Computed values

Ba2RuRhSn2 (P-4m2), on the lattice of Ba2RuRhGe2 by HSE06 (remark: doubtful: it relaxed to a cell whose proportions differ from the given one's by over 8%) -> calculated band gap 0.00 eV
ZnMg₃Na₂K₂P₄ (Fmm2, No. 42) by AM05 -> energy of mixing from KNaMg2P2 and KNaZn2P2 in the P4mm structure 2.07 meV/atom